Simulation summary

compound & symmetry & case & functional & result \\
\hline
Na3B5O8S & P21/c & (101) surface & DFT (r2SCAN) & surface energy 0.58 J/m2 \\
NbTeSe(001) surface & No. 11 & - & r2SCAN+D4 & work function 4.84 eV \\
rutile tin dioxide & No. 136 & - & an optimally tuned hybrid (PBE-based) & tuned share of exact exchange at short range 25.3 %; spread of the Wannier function that it's tuned on 0.88 Å² \\
Y3AgN & #74 & (010) slab & DFT (r2SCAN) & surface energy 1.18 J/m2 \\